First-principles data

With r2SCAN+rVV10 with HSE06 band edges, we obtain for Nb_Ag in Ag3NbSe2S2 [Cmm2] (crystallographic site 2a located at 0, 0, 0) a zero phonon line (electron capture at charge +1) of 1.50 eV, a relaxation energy (electron capture at charge +1) of 0.04 eV, an emission peak if radiative (electron capture at charge +1) of 1.46 eV and an emission width at 300 K (electron capture at charge +1) of 0.11 eV.